formula, symmetry, functional, result
Ac(CN2)I, P21/m, DFT-r2SCAN, ΔE(VB1–VB2) 0.21 eV
Sr4Ta3O10, I4/mmm, DFT-r2SCAN, small-sphere absorption in water over the 400–700 nm range 20 μm²/μm³; small-sphere absorption in water over the 700–1350 nm range 41 μm²/μm³
Ni6GaGe, P4/mmm, DFT-r2SCAN, formation energy from the elements -0.26 eV per atom
Nb2Te3, P21/m, DFT-r2SCAN, density of states at the Fermi energy including spin-orbit interaction 0.42 per eV per atom